First-principles data

formula; symmetry; system; functional; remark; density of states within about 0.2 eV of the Fermi energy [states/eV per atom]
Mg2NiSi; P63/mmc; (11-20) surface, 6.1 Å film; PBEsol; doubtful; 0.428